Computed values

When Co adatom at a close-packed V(110) step is calculated with RPBE (remark: the same calculation in r2SCAN+rVV10 missed its lab check on barriers; the adatom is metastable, as it's lower once it enters or rearranges the surface; the program warned about an electronic state; functionals disagree on its spin), the interlayer hopping barrier Ea, upper step edge → lower terrace is 1.270 eV and the step-descent barrier by exchange, from the upper step edge is 0.328 eV.